First-principles data

P diffusion in fcc Cu (bulk) | r²SCAN (remark: this method missed its lab check) | energy of substitutional P above the most favourable P configuration there: 0.00 eV | ΔE(P_Cu–V_Cu) vs. the lowest-energy P configuration there: 0.89 eV | relative stability of the P interstitial/interstitialcy (energy above the lowest-energy P state there): 2.29 eV